First-principles data

## a-InGaZnO₄ cooled at a rate of 3 × 10¹² K/s, Zn atom (bonded to 4 O at 1.96 to 2.05 Å), defect-free, quenched sample 4
LAK on r2SCAN geometries results
remark: such values missed their lab check; a learned potential made the glass
⁶⁷Zn NMR quadrupolar coupling parameter C_Q: -22.6 MHz

## amorphous oxide with a metal composition of In:Ga:Zn = 2:1:1, Zn atom (bonded to 5 O; 3.67 Å from the defect) at interstitial H (charge -1; as H on metal; nearest metals In at 1.8 Å, In at 1.9 Å, Ga at 2.8 Å, In at 3.4 Å and Ga at 3.5 Å)
LAK on r2SCAN geometries results
remark: such values missed their lab check; a learned potential made the glass; usually not the lowest form at this charge
⁶⁷Zn NMR quadrupolar coupling parameter C_Q: -38.9 MHz

## amorphous oxide with a metal composition of In:Ga:Zn = 1:3:2, Zn atom (bonded to 5 O at 1.96 to 2.24 Å), defect-free, quenched sample 1
r²SCAN results
remark: such values missed their lab check; a learned potential made the glass
⁶⁷Zn NMR quadrupolar coupling parameter C_Q: -20.1 MHz
quadrupolar asymmetry parameter ηQ: 0.35

## non-crystalline In-Zn oxide of metal composition In:Zn = 1:5, Zn atom (bonded to 4 O; 3.45 Å from the defect) at interstitial H (charge -1; as H on metal; nearest metals Zn at 1.6 Å, Zn at 1.7 Å, Zn at 2.4 Å, Zn at 2.6 Å and Zn at 3.1 Å)
LAK on r2SCAN geometries results
remark: such values missed their lab check; a learned potential made the glass; usually not the lowest form at this charge
⁶⁷Zn NMR quadrupolar coupling parameter C_Q: -9.9 MHz